Simulation summary

Calculations on the formation of Mo* and O* from MoO* on the Mo(110) surface with C preadsorbed at an areal density of 7.1 nm⁻² (surface cell area 1.12 nm²) with rev-vdW-DF2 (remark: this method puts whole depositions too far uphill; the surface itself rearranges; the layer rearranges into a higher form than its reference, and a lower one may exist; the layer rearranges into a lower form than its reference; the layer has a lower arrangement that the search missed; the search may have missed a lower arrangement of the layer; may include a further rebuilding of the surface) yield a reaction energy E_rxn, non-interacting separate adsorbates of -0.01 eV. Calculations on the reaction Ru(dmbd)(CO)3 → Ru(dmbd)(CO)2* + CO (Ru(dmbd)(CO)3 = tricarbonyl(2,3-dimethylbutadiene)ruthenium) on Si(100)-(2×1):H with one H per dimer atom (1.18 nm² supercell) with optB88-vdW//r2SCAN+rVV10 (remark: not checked against measurements) yield an energy of the adsorbed products relative to the separated reactants of 0.15 eV, a ΔE_rxn (separated reactants → separated products) of 0.39 eV and an energy of desorption of the volatile product of 0.24 eV. With RPBE//r2SCAN+rVV10, we obtain for the etch step (*N)3SiF + H2O(g) → (*N)2SiF(OH) + *NH (H2O breaking the Si-N back bond) on amorphous Si3N4 with NH2 and NH surface densities of 4.3 and 4.3 nm⁻² (fourfold-coordinated Si, initially 1.61 Å from F and 1.74/1.74/1.75 Å from its N neighbors, 1.74 Å bond dissociates, 1.16 nm² simulation cell) (remark: not checked against measurements; its edge-sharing tetrahedra may be unusually reactive; one patch of a glass that a learned potential made; one site of one small amorphous model; the surface is metastable, as it has a lower form) a ΔE_rxn from isolated reactants to product of -0.05 eV. Calculations on the reaction Ru(tmm)(CO)2* → Ru(CO)2* + tmm* on Ru(0001) precovered with 9.8 O per nm² (1.02 nm² cell, tmm: trimethylenemethane) with rev-vdW-DF2 (remark: this method puts whole depositions too far uphill) yield a reaction energy E_rxn, non-interacting separate adsorbates of -0.53 eV. Calculations on HCl(a) → Cl(a) + H(a) on the Rh(111) surface predosed with nitrogen to a coverage of 6.0 atoms/nm² (surface cell area 1.01 nm²) with r2SCAN+rVV10//rev-vdW-DF2 (remark: not checked against measurements; the layer rearranges into a lower form than its reference; the layer has a lower arrangement that the search missed; the slab's lower magnetic state isn't used) yield a reaction energy E_rxn, non-interacting separate adsorbates of -0.75 eV. Calculations on the reaction CH2C(O)CHC(CH2)O* → CH2C(O)CHCO* + CH2* on Ni(111) with RPBE//rev-vdW-DF2 (remark: not checked against measurements) yield a reaction energy E_rxn, non-interacting separate adsorbates of 0.43 eV. With rev-vdW-DF2, we obtain for the reaction cyclo[CCCCHCHCH]* → CCHCHCHCC* on Al-terminated Al3Ti(110) (remark: not checked against measurements) a reaction energy E_rxn, non-interacting separate adsorbates of 0.57 eV. With r2SCAN+rVV10, we obtain for the reaction Si-N + HF → Si-F + H-N of one molecule with one Si-N bond in amorphous SiCN:H dielectric whose H atomic fraction is 21% (represented by Si46N32C26H28) (2 typical bonds, averaged) (remark: this method missed its lab check on reaction energies; the glass is a bond-switching model; this glass's gap and easiest reactions may be those of defects; many such bonds gave no path; at some sites the attacked bond doesn't fully break) a reaction energy ΔE referenced to the isolated molecule and the bare glass, negative if favorable of 0.24 eV. Calculations on the reaction O-H* + Zr(NMe2)4 → O-Zr(NMe2)3* + HNMe2 (Zr(NMe2)4 = tetrakis(dimethylamido)zirconium) on amorphous HfO2 with 6.7 OH per nm² (1.19 nm² cell) with rev-vdW-DF2//r2SCAN+rVV10 (remark: not checked against measurements; one patch of a glass that a learned potential made) yield an energy of the adsorbed products relative to the separated reactants of -1.87 eV, a ΔE_rxn (separated reactants → separated products) of -0.85 eV, an overall reaction energy, separated reactants to separated products (annealed surface) of -1.81 eV and an energy of desorption of the volatile product of 1.01 eV. Calculations on the reaction O-H* + CoCp(CO)2 → O-Co(CO)2* + CpH (CoCp(CO)2 = dicarbonyl(cyclopentadienyl)cobalt) on non-crystalline SiO2 with 4.1 surface OH groups per square nanometer (1.45 nm² supercell) with HSE06-D3(BJ)//r2SCAN+rVV10 (remark: not checked against measurements; one patch of a glass that a learned potential made; other bonds change too; the slab has a lower form) yield an energy of the adsorbed products relative to the separated reactants of 0.26 eV, a ΔE_rxn (separated reactants → separated products) of 0.92 eV and an energy of desorption of the volatile product of 0.66 eV. Calculations on Al(CH3)Cl(a) → Al(CH3)(a) + Cl(a) on Al3Sc(111)-Al/Sc with RPBE//rev-vdW-DF2 (remark: this method puts whole depositions too far uphill) yield a reaction energy E_rxn, non-interacting separate adsorbates of 0.07 eV. Calculations on the formation of CH3CH2CH2CH2* and an adsorbed hydrogen atom from CH3CH2CH2CH3* on silicon-terminated C49-type TiSi2(021) (Miller indices for a < c < b) with optB88-vdW//rev-vdW-DF2 (remark: not checked against measurements) yield a reaction energy E_rxn, non-interacting separate adsorbates of -0.42 eV.